{"compound": "AlRu4Nb3", "space_group": "R-3m", "method": "DFT (PBEsol)", "remark": "without LO-TO splitting", "highest optical phonon frequency at Γ [cm-1]": 316}
{"compound": "Pd2Ti", "space_group": "I4/mmm", "system": "ε_[100] = +1.5%, uniaxial", "method": "WC", "N(E) within ~0.2 eV of E_F [states/eV per atom]": 0.664, "Fermi velocity averaged over the Fermi surface [10⁵ m/s]": 3.362}
{"compound": "Al4PNSb2", "space_group": "I-42m", "method": "MACE-MPA-0 (machine-learned potential)", "G_VRH [GPa]": 24.21, "aggregate Young's modulus Y (VRH) [GPa]": 66.25, "C11 [GPa]": 102.6, "C12 [GPa]": 73.09, "C13 [GPa]": 74.94, "C33 [GPa]": 105.0}
{"compound": "Pd3Y2Zn", "space_group": "P4/mmm", "system": "+2% biaxial strain parallel to (001), zero out-of-plane strain", "method": "r2SCAN meta-GGA", "remark": "doubtful: the k-mesh, or the interpolation on it, may be too coarse", "N(E) within ~0.2 eV of E_F [states/eV per atom]": 0.470, "E_strained − E_unstrained [meV atom⁻¹]": 10.48, "half-trace of the in-plane stress tensor (compression negative) [GPa]": 4.280}
{"compound": "ZrSi2GeO8", "space_group": "Cm", "method": "DFT (PBEsol)", "theoretical band-gap energy [eV]": 3.71}
{"compound": "Ga4PAsBiSb", "space_group": "Pm", "method": "DFT (PBEsol)", "ΔH_f [eV per atom]": -0.11}
{"compound": "ZnSn3S4", "space_group": "Pm-3m", "method": "DFT (PBEsol)", "unit-cell parameter a [Å]": 5.589, "ρ [g/cm³]": 5.228, "nearest-neighbor distance averaged over all atoms [Å]": 2.795}
{"compound": "Al2BN2Sb", "space_group": "P3m1", "method": "rev-vdW-DF2", "ΔH_f [eV per atom]": -0.54}
{"compound": "Cd2ZnC10N4O8H14Cl4", "space_group": "P-1", "method": "BEEF-vdW", "remark": "doubtful", "electron band mass [m0]": 7.80}
{"compound": "Ni3Sr2O8", "space_group": "C2/m", "method": "BLYP", "theoretical band-gap energy [eV]": 0.53}
{"compound": "AlGaInP3", "space_group": "P3m1", "system": "constrained to the InGaAlAs3 lattice", "method": "DFT (PBEsol)", "lowest ω_opt(Γ) (< 0 if imaginary) [cm-1]": 63.54}
{"compound": "Ti2Ag3", "space_group": "P4/nmm", "method": "PET-OMat-S (machine-learned potential)", "B_0 [GPa]": 110}
{"compound": "PbTi2BaO6", "space_group": "P4/mmm", "method": "DFT (PBEsol)", "ΔH_f [eV per atom]": -2.83}
{"compound": "MgSc2HfN4", "space_group": "P2/m", "method": "r2SCAN meta-GGA", "theoretical band-gap energy [eV]": 0.17}
{"compound": "Yb4P2O", "space_group": "I4/mmm", "method": "MACE-MPA-0 (machine-learned potential)", "B_0 [GPa]": 85}
{"compound": "Al5Mn3", "space_group": "Cmmm", "method": "AM05", "magnetic moment [μB/atom]": 0.00}
{"compound": "InAuSb", "space_group": "F-43m", "method": "r2SCAN meta-GGA", "ΔH_f [eV per atom]": -0.08}
{"compound": "Ag2POF5", "space_group": "Imm2", "system": "constrained to the Ag2AsOF5 lattice", "method": "DFT (PBEsol)", "electron band mass [m0]": 0.58}
{"compound": "BaSiP2O8", "space_group": "C2/m", "system": "-0.8% biaxial strain in the (001) plane", "method": "HSE06 hybrid DFT", "atomic volume [Å3/atom]": 12.4}
{"compound": "AlAu2Li", "space_group": "Fm-3m", "method": "TM", "atomic volume [Å3/atom]": 14.9}
{"compound": "CsMnFeO6", "space_group": "P-31c", "method": "TPSS", "remark": "not the ground state", "theoretical band-gap energy [eV]": 0.00}
{"compound": "C16H11BrO", "space_group": "P1", "method": "HSE06+D3(BJ)", "theoretical smallest direct gap [eV]": 3.038, "hole effective mass (harmonic mean over directions) [m0]": 2.617}
{"compound": "PbH3Br", "space_group": "Cmc21", "method": "DFT-LDA", "G_VRH [GPa]": 4.68, "aggregate Young's modulus Y (VRH) [GPa]": 12.91, "polycrystalline Poisson's ratio ν (Hill average)": 0.379}
{"compound": "Ta2PbK2O7", "space_group": "I4/mmm", "method": "SevenNet-0 (machine-learned potential)", "C44 [GPa]": 30.63, "polycrystalline Poisson's ratio ν (Hill average)": 0.278, "longitudinal sound velocity v_l (polycrystalline) [km/s]": 4.863, "polycrystalline transverse sound velocity [km/s]": 2.698, "Debye temperature (elastic) [K]": 363.3}
{"compound": "1T-CrTe2", "space_group": "P-3m1", "method": "rev-vdW-DF2", "N(E) within ~0.2 eV of E_F [states/eV per atom]": 0.514, "Fermi velocity averaged over the Fermi surface [10⁵ m/s]": 5.161, "spin polarization near the Fermi level [%]": 49.13, "maximum spin magnetic moment on a single atom [μ_B]": 2.667}
{"compound": "Cu2Mg2Sr", "space_group": "I4/mmm", "method": "PET-OMat-S (machine-learned potential)", "remark": "without LO-TO splitting", "highest optical phonon frequency at Γ [cm-1]": 247}
{"compound": "Sr2Ag2PSb", "space_group": "P-6m2", "system": "at 2 GPa", "method": "DFT (PBEsol)", "atomic volume [Å3/atom]": 24.2}
{"compound": "Ca2CdPBi", "space_group": "Cmc21", "system": "ε_[100] = -2.25%, uniaxial", "method": "r2SCANh", "theoretical band-gap energy [eV]": 0.84}
{"compound": "NaBrF2", "space_group": "R-3m", "system": "-3.6% biaxial strain in the (0001) plane, other dimensions held", "method": "HSE06 hybrid DFT", "nearest-neighbor distance averaged over all atoms [Å]": 2.060, "shortest center-to-vertex distance in the Na coordination polyhedron [Å]": 2.337, "largest Na–ligand distance in the first coordination shell [Å]": 2.337}
{"compound": "Al2Ti2C3", "space_group": "C2/m", "system": "shear strain of +4.5% between the [001] and [010] directions", "method": "r2SCAN meta-GGA", "theoretical band-gap energy [eV]": 0.00}
{"compound": "TiSSe", "system": "two-dimensional crystal, +1% in-plane uniaxial strain perpendicular to the shortest lattice vector", "method": "GFN1-xTB (tight binding)", "lowest ω_opt(Γ) (< 0 if imaginary) [cm-1]": 139.8}
{"compound": "Ru2Sr2CP2", "space_group": "C2/m", "method": "r2SCAN meta-GGA", "N(E) within ~0.2 eV of E_F [states/eV per atom]": 0.479}